Simulation summary

[optB88-vdW//rev-vdW-DF2] surface reaction SiH(CH3)3_ads → SiH(CH3)2_ads + CH3_ads on Ru(0001) with a Cl precoverage of 5.9 × 10¹⁴ atoms/cm², slab cell with a surface area of 1.02 nm² (remark: the same calculation in rev-vdW-DF2 missed its lab check on clean surfaces' barriers; the barrier may be too high, as the path starts above the reactants' lowest state; any barrier to entering the layer is left out; only an estimate, as no saddle converged): apparent activation barrier, referenced to the gas-phase reactant = -0.02 eV
[RPBE//rev-vdW-DF2] Al(CH3)3* dissociation into Al(CH3)2* and CH3* on Mo(321) with 3.0 preadsorbed (CH3)3CN per nm², slab cell with a surface area of 1.67 nm² (remark: the layer has a lower arrangement that the search missed; the layer rearranges into a higher form than its reference, and a lower one may exist; the search may have missed a lower arrangement of the layer): apparent activation barrier, referenced to the gas-phase reactant = 1.43 eV